Computed values

compound, symmetry, system, method, remark, result
F3OV, -, "neutral O vacancy in a sheet, supercell of 40 atoms", PBEsol, -, net spin moment of the cell 2 μB
Mg2Hg2STe3, Pm, -, PET-OMat-S (machine-learned potential), -, bulk modulus 36 GPa
Ti3Se4, C2/m, "(010) surface, 3.5 Å film", optB88-vdW, -, work function 4.6 eV
LaI3, Cmcm, "sheet, 3 layers", optB86b-vdW, -, ionization energy 6.0 eV
tetragonal AsBiIn2, No. 115, "neutral In vacancy, 32-atom supercell, referenced to the pure elements", PBEsol, -, defect formation energy 1.6 eV
tetragonal CN2Ti2V, No. 107, "substitutional B on the C site, 1 of 5 replaced", HSE06, doubtful: it includes the strain energy of another functional's geometry, substitution energy 0.9 eV
AgGaTe2, I-42d, "Hg substituting for Ga, 1 in 8", PBEsol, -, substitution energy 0.8 eV
CuPt2Sc4Zn, -, "(11-20)-oriented film, slab thickness ca. 9 Å, Miller indices {110} in the underlying cubic lattice, Au substitution at the outermost Cu positions", HSE12s, -, calculated band gap 0.0 eV
Ga2Al3PAs4, Imm2, "neutral Al-on-As antisite (site 2 of 4), 30-atom cell, from the pure elements", r²SCAN+D3(BJ), -, defect formation energy 3.7 eV
monoclinic Cd5S3Se2, No. 5, "neutral Se on the S site (site 2 of 2), supercell of 30 atoms", evGW@r²SCAN, -, calculated widest gap near the Fermi level 1.655 eV; calculated gap between filled and empty levels 1.655 eV
(010)-oriented monoclinic AlBiTe3 surface, No. 11, t_film = 8.3 Å, MS0, -, ionization energy 5.3 eV
CaY2SnN, P4/mmm, "neutral Sn interstitial, 30-atom cell", r²SCAN+D3(BJ), -, density of states within about 0.4 eV of the Fermi level 0.318 states/eV per atom